Simulation summary

crystal & symmetry & functional & result \\
\hline
NpO$_3$F$_2$ & C2/m & r2SCAN shifted to the HSE06 gap + spin-orbit coupling & index of refraction along b at a wavelength of 589 nm 1.76; index of refraction at 589 nm for light polarized 29° from the c-axis 1.96; real part of the refractive index at 589 nm with the electric field 32° off the a axis 3.11 \\
Na$_2$La$_2$PaSe$_6$ & C2/m & r2SCAN+rVV10 shifted to the HSE06 gap & refractive index along c* at a wavelength of 589 nm 2.29; index of refraction along b at a wavelength of 589 nm 2.65; refractive index at 589 nm for light polarized along a 2.67 \\
ZnCoFe4O8 & R3m & r2SCAN+U shifted to the HSE06 gap & refractive index at 589 nm (E ⊥ c) 2.36; refractive index n in the crystallographic c direction at λ = 589 nm 2.30 \\
SiSeS & Ima2 & r2SCAN+rVV10 shifted to the HSE06 gap & refractive index at 589 nm for light polarized along a 2.40; index of refraction along b at a wavelength of 589 nm 2.17; refractive index n in the crystallographic c direction at λ = 589 nm 2.16 \\
C20H14BrClN2O2 & P-1 & r2SCAN+rVV10 shifted to the HSE06 gap & n(589 nm) nearly ⊥ bc 1.64; refractive index n at 49° from [010] (λ = 589 nm) 1.99; index of refraction at 589 nm for light polarized 30° from the c-axis 2.22 \\
TaI$_2$Br$_2$ & Immm & r2SCAN+rVV10 shifted to the HSE06 gap & refractive index at 589 nm for light polarized along a 2.91; index of refraction along b at a wavelength of 589 nm 2.82; refractive index n in the crystallographic c direction at λ = 589 nm 2.60 \\
Tl$_5$CrBr$_8$ & Cmmm & r2SCAN+U+rVV10 shifted to the HSE06 gap & refractive index at 589 nm for light polarized along a 2.10; index of refraction along b at a wavelength of 589 nm 2.10; refractive index n in the crystallographic c direction at λ = 589 nm 2.16 \\
RbPuO3Cl & P21/m & r2SCAN shifted to the HSE06 gap & index of refraction at 589 nm for light polarized 28° from the c-axis 1.95; real part of the refractive index at 589 nm with the electric field 43° off the a axis 1.98; refractive index n at 5° from [010] (λ = 589 nm) 2.12 \\
Cs$_3$Re$_2$OF$_{10}$ & I4/mmm & r2SCAN shifted to the HSE06 gap & refractive index at 589 nm (E ⊥ c) 1.54; refractive index n in the crystallographic c direction at λ = 589 nm 2.23 \\
Na$_2$LiZnCl$_5$ & Cmc2$_1$ & r2SCAN shifted to the HSE06 gap & refractive index at 589 nm for light polarized along a 1.69; index of refraction along b at a wavelength of 589 nm 1.69; refractive index n in the crystallographic c direction at λ = 589 nm 1.70 \\
strontium disulfide & Immm & r2SCAN+rVV10 shifted to the HSE06 gap & refractive index at 589 nm for light polarized along a 2.52; index of refraction along b at a wavelength of 589 nm 2.01; refractive index n in the crystallographic c direction at λ = 589 nm 2.04 \\
Sr$_2$EuSbBr$_3$ & P4/mmm & r2SCAN+rVV10 shifted to the HSE06 gap & refractive index at 589 nm (E ⊥ c) 2.26; refractive index n in the crystallographic c direction at λ = 589 nm 2.41 \\
LiInCl$_2$ & Ima2 & r2SCAN+rVV10 shifted to the HSE06 gap & refractive index at 589 nm for light polarized along a 2.05; index of refraction along b at a wavelength of 589 nm 2.13; refractive index n in the crystallographic c direction at λ = 589 nm 2.48 \\
C$_2$H$_6$O$_6$Zn & P2$_1$/c & r2SCAN+rVV10 shifted to the HSE06 gap & index of refraction at 589 nm for light polarized 43° from the c-axis 1.53; index of refraction along b at a wavelength of 589 nm 1.54; real part of the refractive index at 589 nm with the electric field 34° off the a axis 1.61 \\
Ba$_2$CrNpS$_6$ & C2/m & r2SCAN shifted to the HSE06 gap & index of refraction at 589 nm for light polarized 12° from the c-axis 2.87; index of refraction along b at a wavelength of 589 nm 2.90; real part of the refractive index at 589 nm with the electric field 24° off the a axis 3.07 \\
KNaTeO4 & P21/m & r2SCAN shifted to the HSE06 gap & index of refraction along b at a wavelength of 589 nm 1.63; refractive index n in the crystallographic c direction at λ = 589 nm 1.64; refractive index at 589 nm normal to the bc plane 1.68 \\
AgSnAsSe$_3$ & P2$_1$/m & r2SCAN+rVV10 shifted to the HSE06 gap & n(589 nm) nearly ⊥ bc 4.63; index of refraction at 589 nm for light polarized 6° from the c-axis 4.73; index of refraction along b at a wavelength of 589 nm 6.28 \\
Li$_2$HfTeO$_6$ & R3 & r2SCAN shifted to the HSE06 gap & refractive index at 589 nm (E ⊥ c) 1.93; refractive index n in the crystallographic c direction at λ = 589 nm 1.94 \\
C6H6BBrO2 & P-1 & r2SCAN+rVV10 shifted to the HSE06 gap & real part of the refractive index at 589 nm with the electric field 47° off the a axis 1.55; index of refraction at 589 nm for light polarized 40° from the c-axis 1.89; refractive index n at 45° from [010] (λ = 589 nm) 1.99 \\
Fe$_3$TiO$_6$ & P1 & r2SCAN+U shifted to the HSE06 gap & refractive index n at 34° from [010] (λ = 589 nm) 2.00; index of refraction at 589 nm for light polarized 45° from the c-axis 2.45; real part of the refractive index at 589 nm with the electric field 21° off the a axis 2.51 \\
Al$_4$VO$_7$ & Cmcm & r2SCAN+U shifted to the HSE06 gap & refractive index at 589 nm for light polarized along a 1.70; index of refraction along b at a wavelength of 589 nm 1.69; refractive index n in the crystallographic c direction at λ = 589 nm 1.70 \\
CaPb$_4$S$_5$ & Immm & r2SCAN shifted to the HSE06 gap + spin-orbit coupling & refractive index at 589 nm for light polarized along a 4.11; index of refraction along b at a wavelength of 589 nm 4.61; refractive index n in the crystallographic c direction at λ = 589 nm 4.12 \\
CsLiPdF$_6$ & P312 & r2SCAN shifted to the HSE06 gap & refractive index at 589 nm (E ⊥ c) 1.60; refractive index n in the crystallographic c direction at λ = 589 nm 1.59 \\
NaYSe$_2$ & R$\bar{3}$m & r2SCAN+rVV10 shifted to the HSE06 gap & refractive index at 589 nm (E ⊥ c) 2.53; refractive index n in the crystallographic c direction at λ = 589 nm 2.38 \\